Calculated properties

Calculations on the P–O complex (P(Si)–Oᵢ) in beta-Si₃N₄ (charge 0, spin 1/2, about Cs symmetry, nucleus: N with 3 Si at 1.73 Å, 2.8 Å from the atom with the most spin, mean of 2 alike) with DD-PBE0 on HSE06 geometries yield an isotropic ¹⁴N hfcc of 1.44 MHz, a dipolar hyperfine coupling T of ¹⁴N (A∥ = A_iso + 2T) of 1.12 MHz, a ¹⁴N quadrupole coupling constant e²qQ/h of -2.33 MHz and a spin density integrated over the atom's Voronoi cell of 0.016 electrons.